As measured, ZnS (sphalerite, F-43m) has a thermal conductivity of 26.6 W/(m K). Boltzmann equation in the hybrid HSE06 predicts that hexagonal zinc sulfide (temperature: 300) has a mean lattice thermal conductivity in HSE06 at 300 K of 36.2 W/(m K), a lattice thermal conductivity in its worst direction at 300 K by the Boltzmann equation in HSE06 of 35.87 W/(m K), a ratio of the best direction's lattice thermal conductivity to the worst's at 300 K by the Boltzmann equation in HSE06 of 1.03, a mean width of the phonons, as a share of their frequency, at 300 K by the Boltzmann equation in HSE06 of 1.91 % and a share of the lattice thermal conductivity that is tunnelling between modes at 300 K by the Boltzmann equation in HSE06 of 0.20 %. Boltzmann equation in the hybrid HSE06 gives cristobalite-type boron arsenate (temperature: 300) a mean lattice thermal conductivity in HSE06 at 300 K of 42.5 W/(m K), a lattice thermal conductivity in its worst direction at 300 K by the Boltzmann equation in HSE06 of 35.67 W/(m K), a ratio of the best direction's lattice thermal conductivity to the worst's at 300 K by the Boltzmann equation in HSE06 of 1.29, a mean width of the phonons, as a share of their frequency, at 300 K by the Boltzmann equation in HSE06 of 0.76 % and a share of the lattice thermal conductivity that is tunnelling between modes at 300 K by the Boltzmann equation in HSE06 of 0.25 %. Boltzmann equation in the hybrid HSE06 predicts that MgZnS2 (I-42d, no. 122) (temperature: 300) has a mean lattice thermal conductivity in HSE06 at 300 K of 14.8 W/(m K), a lattice thermal conductivity in its worst direction at 300 K by the Boltzmann equation in HSE06 of 14.41 W/(m K), a ratio of the best direction's lattice thermal conductivity to the worst's at 300 K by the Boltzmann equation in HSE06 of 1.08, a mean width of the phonons, as a share of their frequency, at 300 K by the Boltzmann equation in HSE06 of 0.97 % and a share of the lattice thermal conductivity that is tunnelling between modes at 300 K by the Boltzmann equation in HSE06 of 1.34 %. Boltzmann equation in the hybrid HSE06 predicts that wurtzite beryllium sulfide (P63mc, no. 186) (temperature: 300) has a mean lattice thermal conductivity in HSE06 at 300 K of 134.0 W/(m K), a lattice thermal conductivity in its worst direction at 300 K by the Boltzmann equation in HSE06 of 128.78 W/(m K), a ratio of the best direction's lattice thermal conductivity to the worst's at 300 K by the Boltzmann equation in HSE06 of 1.06, a mean width of the phonons, as a share of their frequency, at 300 K by the Boltzmann equation in HSE06 of 0.32 % and a share of the lattice thermal conductivity that is tunnelling between modes at 300 K by the Boltzmann equation in HSE06 of 0.03 %. Experiment gives ZrSiO4 (I41/amd) a thermal conductivity of 5.02 W/(m K) (zircon, ceramic, 298 K). Boltzmann equation in the hybrid HSE06 gives zirconium silicate (I41/amd, no. 141) (temperature: 300) a mean lattice thermal conductivity in HSE06 at 300 K of 20.9 W/(m K), a lattice thermal conductivity in its worst direction at 300 K by the Boltzmann equation in HSE06 of 19.43 W/(m K), a ratio of the best direction's lattice thermal conductivity to the worst's at 300 K by the Boltzmann equation in HSE06 of 1.22, a mean width of the phonons, as a share of their frequency, at 300 K by the Boltzmann equation in HSE06 of 0.90 % and a share of the lattice thermal conductivity that is tunnelling between modes at 300 K by the Boltzmann equation in HSE06 of 2.00 %. Boltzmann equation in the hybrid HSE06 gives YCuO2 (R-3m) (temperature: 300) a mean lattice thermal conductivity in HSE06 at 300 K of 24.6 W/(m K), a lattice thermal conductivity in its worst direction at 300 K by the Boltzmann equation in HSE06 of 20.45 W/(m K), a ratio of the best direction's lattice thermal conductivity to the worst's at 300 K by the Boltzmann equation in HSE06 of 1.60, a mean width of the phonons, as a share of their frequency, at 300 K by the Boltzmann equation in HSE06 of 1.54 % and a share of the lattice thermal conductivity that is tunnelling between modes at 300 K by the Boltzmann equation in HSE06 of 1.70 %. Boltzmann equation in the hybrid HSE06 predicts that Ca2Ga2TeO8 (C2/m, no. 12) (temperature: 300) has a mean lattice thermal conductivity in HSE06 at 300 K of 6 W/(m K), a lattice thermal conductivity in its worst direction at 300 K by the Boltzmann equation in HSE06 of 4.62 W/(m K), a ratio of the best direction's lattice thermal conductivity to the worst's at 300 K by the Boltzmann equation in HSE06 of 1.45, a mean width of the phonons, as a share of their frequency, at 300 K by the Boltzmann equation in HSE06 of 2.78 % and a share of the lattice thermal conductivity that is tunnelling between modes at 300 K by the Boltzmann equation in HSE06 of 7.05 %. Boltzmann equation in the hybrid HSE06 predicts that CuPdO2 (I4122) (temperature: 300) (remark: without scattering by spins) has a mean lattice thermal conductivity in HSE06 at 300 K of 75.8 W/(m K), a lattice thermal conductivity in its worst direction at 300 K by the Boltzmann equation in HSE06 of 71.92 W/(m K) and a ratio of the best direction's lattice thermal conductivity to the worst's at 300 K by the Boltzmann equation in HSE06 of 1.08.